Calculated properties

At the r²SCAN+rVV10 level, silver aluminum telluride [Pmn21] shows a highest phonon frequency of 373 cm-1, a highest longitudinal phonon frequency at gamma of 373 cm-1, a mean phonon frequency of 140 cm-1, a Debye temperature of the mean phonon frequency of 268 K, a widest phonon gap of 65 cm-1 and a zero point energy of 26.0 meV/atom.